DFT results

Calculations on interstitial platinum (Pt_i) in Si (neutral charge state, defect density 1×10²⁰ cm⁻³) with HSE06 (partly with r2SCAN force constants) + T-matrix and Boltzmann transport (remark: the same calculation in r2SCAN missed its lab check; from a small supercell, whose images affect the defect strongly; rough, as an atom is too loosely held to be harmonic) yield a reduction of the lattice thermal conductivity at 300 K of 68 % and an added thermal resistivity at 300 K of 12 m K/kW. Calculations on gaseous SiEt (name: ethylsilicon) with ωB97M-V//ωB97X-D3(BJ) yield an adiabatic electron affinity of 0.76 eV. With ωB97X-D3(BJ), we obtain for the gas-phase oxidative addition MoCp2 + SiH2Cl2 → MoH(SiHCl2)Cp2 an activation entropy at 298 K and 1 bar (from separated reactants, triplet path) of -187.0 J/(mol K) and a zero-point contribution to the activation enthalpy (from separated reactants, triplet path) of 5.1 kJ/mol. With RPBE//rev-vdW-DF2, we obtain for the cyclo[CCHCHCHCHCH] ring on the Ru/Si termination of CsCl-type RuSi(110) (remark: the same calculation in rev-vdW-DF2 missed its lab check) a formation energy (against CH4(g) and H2(g)) of 8.15 eV.